| Compound | Space group | Theory | Result |
|---|---|---|---|
| Cs3Br2Cl | Immm | r2SCAN+rVV10 | field gradient Vzz (Br) 0.44 ×10²¹ V/m²; field gradient's asymmetry (Br) 0.85; quadrupole coupling size (Br) 3.25 MHz; highest NQR line (Br) 1.81 MHz; field gradient Vzz (Cl) 0.44 ×10²¹ V/m²; field gradient's asymmetry (Cl) 0.74 |
| Sr3Rh2O6 | R-3c | r2SCAN | energy above hull 16 meV/atom; cohesive energy 5.13 eV/atom; density 6.34 g/cm³ |
| BaCN2 | R-3m, rhombohedral | r2SCAN | volume 20.5 Å³/atom |
| NiPd5Ga2 | Pbam | r2SCAN | mean Bader charge (Ni) 0.30 e; mean Bader charge (Pd) -0.33 e; mean Bader charge (Ga) 0.68 e |
| VPd5Pt6 | Cmmm | r2SCAN | field gradient Vzz (V) 0.85 ×10²¹ V/m²; field gradient's asymmetry (V) 0.23; quadrupole coupling size (V) 1.06 MHz; highest NQR line (V) 0.227 MHz |
| CsScH2As2O8 | P2_1/c, monoclinic | r2SCAN | mean Bader basin volume (Cs) 35.8 Å³; mean Bader basin volume (Sc) 8.4 Å³; mean Bader basin volume (H) 1.8 Å³; mean Bader basin volume (As) 7.7 Å³; mean Bader basin volume (O) 16.5 Å³ |
| Nb2Ni9Au | P4/mmm, tetragonal | r2SCAN | mean Bader basin volume (Nb) 12.1 Å³; mean Bader basin volume (Ni) 11.5 Å³; mean Bader basin volume (Au) 17.1 Å³ |
| C4H8AgNO3S2 | P2_1/c, monoclinic | HSE06 | calculated band gap 3.88 eV |